Crystal; Case; Theory; Remark; Result
aqueous cleavage of the Ti-N bond of Ti(OH)3-NHTi(OH)3 (a cluster model of the oxidised surface of a nitride of Ti) by two HF; microsolvated by 3 additional H2O, c(preassociated etchant) = 1 mol/L, entering ligand first adds to the metal center; ωB97M-V/SMD//B3LYP-D4; "this method missed its lab check; the metal has fewer neighbors than in many solids, so may react far more easily than its film; the metal may hold too few waters; ωB97M-V's barriers on metals are below measured ones; forms with a further bridge, which can be much lower, were left out"; "Gibbs energy barrier at 25 °C (largest rise from the reactants or any minimum reached first) 33.5 kJ/mol; log10 of the Eyring rate per bond in s⁻¹ (25 °C, 1 mol/L of preassociated etchant) 6.9"
reaction Ni(acac)2(g) + 2 SiH4(g) → NiSi2(s) + 2 CH2CCHCCH(g) + 3 H2(g) + 4 H2O(g); acac: acetylacetonate; r²SCAN+rVV10//rev-vdW-DF2; this method missed its lab check, putting depositions too far uphill; "electronic reaction energy 6.83 eV; reaction free energy with each gas at 1 bar (200 °C) 2.01 eV; reaction free energy with each gas at 1 bar (300 °C) 1.08 eV; reaction free energy with each gas at 1 bar (400 °C) 0.15 eV"
clean TiN(100) slab; "C atom (in C11H10Co2O5; bonded to O and Co; one of 4 alike) of the adsorbed product of the step CCTBA → CO* + C11H10Co2O5* (CCTBA dissociates at its Co-C bond), adsorbate coverage of 0.86 per nm²"; PBEsol ΔSCF on r²SCAN+rVV10 geometries; "not checked against measurements; the product may have lower forms"; core-level C 1s binding-energy shift (relative to C bonded to O and Co in gaseous CCTBA, a mean over 6 such atoms, after adding the adsorbate-free surface's work function) -4.26 eV
hydroxylated monoclinic HfO2(-111) slab carrying 2.3 bridging and 2.3 terminal OH groups per square nanometer; "band of the Mo-O stretch of O bonded to three Hf and Mo (mixed with the Mo-O stretch of OH bonded to Hf and Mo; Hf-O stretch of O bonded to three Hf and Mo; one mode per cell) at the reacting site after the step O-MoF5* + H2O → O-MoF4(OH)* + HF (earlier: MoF6 binds at O-H and loses F as HF), computational cell 1.3 nm² in area"; rev-vdW-DF2; "other bonds also changed, which the equation doesn't show; the product may have lower forms"; mean length of the stretching bonds 2.056 Å
SiCl2(ads) → SiCl(ads) + Cl(ads) on Mo3Si(110) (Si termination, F precoverage 14.8 nm⁻²); slab area 1.35 × 10⁻¹⁴ cm² per cell; r²SCAN+rVV10//rev-vdW-DF2; "the same calculation in rev-vdW-DF2 missed its lab check on clean surfaces' barriers; the layer has a lower arrangement that the search missed; the barrier may be too high, as the path starts above the reactants' lowest state; the surface itself rearranges; counts from the reactant's rearranged layer; the top may be too high, as its layer is in a higher form than the reactant's; may include a further rebuilding of the surface; only an estimate, as no saddle converged"; energy of the transition state less that on the clean surface, both relative to the gas 1.33 eV
PH3 adsorbate on the clean (100) surface of nickel; associative (non-dissociative) adsorption at 1.04 nm⁻²; vdW-DF2; "the same calculation in r2SCAN+rVV10 missed its lab check; at best metastable, as a reacted form is lower in r2SCAN+rVV10"; adsorption energy (negative if bound) -1.01 eV
amorphous Ga-Zn oxide (Ga:Zn = 1:2); O atom (of those within 4 Å) whose 1s level changes most at an O vacancy (charge +2); LAK with a full core hole on r²SCAN geometries; "such values missed their lab check; a learned potential made the glass; most sites include a lasting rearrangement of the glass"; "onset of the O K-edge absorption (where the cross-section reaches 0.25 Mb, with 1 eV broadening, calibrated to ZnO's measured peak, mean over 31 sites) 532.03 eV; onset of the O K-edge absorption (where the cross-section reaches 0.25 Mb, with 1 eV broadening, calibrated to ZnO's measured peak, lowest of 31 sites) 530.70 eV; onset of the O K-edge absorption (where the cross-section reaches 0.25 Mb, with 1 eV broadening, calibrated to ZnO's measured peak, highest of 31 sites) 532.95 eV; scatter (1σ) of the onset of the O K-edge absorption (over 31 sites) 0.51 eV; onset of the O K-edge absorption (where the cross-section reaches 0.25 Mb, with 1 eV broadening, calibrated to ZnO's measured peak, mean over the 5 sites where it's bonded to 2 Ga and 1 Zn) 532.30 eV; onset of the O K-edge absorption (where the cross-section reaches 0.25 Mb, with 1 eV broadening, calibrated to ZnO's measured peak, mean over the 4 sites where it's bonded to 2 Ga and 2 Zn) 532.46 eV"
amorphous-phase In2O3; O atom (bonded to 4 In at 2.15 to 2.34 Å), quenched sample no. 6, free of defects; r²SCAN; "such values missed their lab check; a learned potential made the glass"; "quadrupole coupling C_Q of ¹⁷O 3.51 MHz; field-gradient asymmetry η 0.30"